Calculated properties

r2SCAN+rVV10 run on C₂IPSc₄ (P6̄m2, No. 187) finished: volume per atom = 17.4 Å^3/atom
GGA-PBEsol run on Au₂LuPd (P4/mmm, No. 123) finished: volume per atom = 17.8 Å^3/atom
r²SCAN run on Ge₂LaMg₂ (P4/mmm, No. 123) finished: volume per atom = 22.4 Å^3/atom
r²SCAN run on GaLa₂Rh₂ (P4/mbm, No. 127) finished: volume per atom = 22.1 Å^3/atom